When valence-band holes in Li2O [Fm-3m] is calculated with PBEsol on HSE06 bands with spin–orbit coupling (remark: The power factor isn't converged with the carriers' mesh of wavevectors), the 300 K drift mobility is 15 cm2/V·s, the weighted mobility (T = 300 K) is 170 cm2/V·s, the diffusivity at 300 K is 0.39 cm²/s, the τm(300 K) is 20 fs, the acoustic phonon contribution to resistivity (to the nearest 5%) is 15 and the conductivity effective mass at 300 K is 2.3 m₀.
When n-type carriers in BaSO4 [Pnma] is calculated with HSE06 with spin–orbit coupling, the Seebeck coefficient at 300 K and a carrier concentration of 1e+18 cm⁻³ is -399 uV/K, the Seebeck coefficient at 300 K and a carrier concentration of 1e+19 cm⁻³ is -209 uV/K, the Seebeck coefficient at 300 K and a carrier concentration of 1e+20 cm⁻³ is -67 uV/K and the Seebeck coefficient at 300 K and a carrier concentration of 1e+21 cm⁻³ is -42 uV/K.